Simulation summary

We ran r2SCAN+rVV10 on rescaled r2SCAN geometries on S trapped at a vacancy of Al in PtAl2 (space group Fm-3m) (S next to 4 Pt and 6 Al) (remark: not checked against measurements; the lowest interstitial has a host atom off its site, which may take a high barrier to reach; in the undisturbed crystal it would dissolve less, bind to vacancies much more strongly and perhaps move faster) and found that its interstitial S–vacancy binding energy without zero-point correction (positive = attractive) is 0.73 eV and its S–vacancy binding energy (relative to interstitial S, positive for attraction, with r2SCAN ZPE correction) is 0.72 eV.
When S trapped at a vacancy of C in Mo2C (space group Pbcn) (S next to 6 Mo) is calculated with r2SCAN+rVV10 on rescaled r2SCAN geometries (remark: not checked against measurements; the lowest interstitial has a host atom off its site, which may take a high barrier to reach; in the undisturbed crystal it would dissolve less, bind to vacancies more strongly and perhaps move faster), the interstitial S–vacancy binding energy without zero-point correction (positive = attractive) is 2.04 eV and the S–vacancy binding energy (relative to interstitial S, positive for attraction, with r2SCAN ZPE correction) is 2.04 eV.